Simulation summary

| formula | symmetry | functional | result |
|---|---|---|---|
| As5 Ba8 I1 | I-4, no. 82 | r²SCAN+rVV10 | ⟨q_Bader⟩(Ba) 1.27 e; ⟨q_Bader⟩(As) -1.86 e; ⟨q_Bader⟩(I) -0.85 e |
| Gd4Zr3O12 | P1 | r2SCAN | C11 287 GPa; C12 134 GPa; C13 132 GPa; C22 268 GPa; C23 110 GPa; C33 236 GPa |
| Ho5Si3B | P63/mcm | r2SCAN | ρλ product along the least favorable axis 45.2 ×10⁻¹⁶ Ω m² |
| SrPt2Au3 | P6/mmm | r2SCAN | absorption cross section per unit volume of a small sphere in water from 400 to 700 nm 20 μm²/μm³; absorption cross section per unit volume of a small sphere in water from 700 to 1350 nm 5.8 μm²/μm³ |
| Ag2 In3 La3 Pd1 | P-62m, no. 189 | r2SCAN | interband contribution to ε2 at 3 eV 9.4; interband contribution to ε2 at 5 eV 5.4 |
| CaLa3Ir | C2 | r2SCAN | E_form -0.4 eV atom⁻¹ |
| Ba3CaCo2O8 | P-3m1 | r²SCAN+U shifted to the HSE06 gap | index of refraction at 589 nm for light polarized perpendicular to the c-axis 2.08; index of refraction along c at a wavelength of 589 nm 2.22 |
| Ir4 Sr3 Zn2 | C2/m, no. 12 | r2SCAN | volume per atom 23 Å³/atom |